Simulation summary

| Formula | Symmetry | System | Functional | Remark | Result |
|---|---|---|---|---|---|
| C | Fd-3m | Pd on C's site, charge -1, spin 3/2, about Td symmetry, nucleus: C with 4 C at 1.54 to 1.56 Å, 2.96 Å from the atom with the most spin, mean of 12 alike | HSE | - | isotropic ¹³C hyperfine coupling a 4.35 MHz; axial ¹³C hyperfine coupling b (A∥ = a + 2b) -0.40 MHz; net spin on the atom (in its Voronoi cell) 0.017 electrons; net s spin on the atom (in its PAW sphere) 0.002 electrons; net p spin on the atom (in its PAW sphere) 0.010 electrons |
| 3C-SiC | F-43m | Ni incorporated on the Si sublattice, 3C polytype, charge -1, spin 3/2, about Td symmetry, nucleus: C with 4 Si at 1.88 to 1.90 Å, 4.76 Å from the atom with the most spin, mean of 12 alike | r2SCAN on HSE06 geometries | in a test radical the isotropic part was over 25% off the all-electron value | isotropic ¹³C hyperfine coupling a 4.50 MHz; axial ¹³C hyperfine coupling b (A∥ = a + 2b) 0.83 MHz |